compound & space group & system & theory & result \\
\hline
Nb24Al8BC16F & P-6m2 & without spin polarization & r2SCAN meta-GGA & calculated density 6.78 g/cm3; cohesive energy E_c 6.84 eV/atom; D(E_F) 0.253 per eV per atom \\
intermetallic La2Ni2Cu & Immm & - & r2SCAN+rVV10 & calculated density 7.92 g/cm3; cohesive energy E_c 4.72 eV/atom; D(E_F) 0.791 per eV per atom \\
ordered Mg0.5Zn0.5Se & Pmn21 & - & an optimally tuned hybrid (PBE-based, with a spin-orbit correction) & calculated difference between the minimum direct gap and the fundamental gap with the optimally tuned hybrid functional 0.00 eV \\
(110) chalcopyrite copper aluminum disulfide surface & I-42d & - & the study of adsorption in HSE06 (starting from r2SCAN's structures) & E_ads(H) from HSE06 0.89 eV \\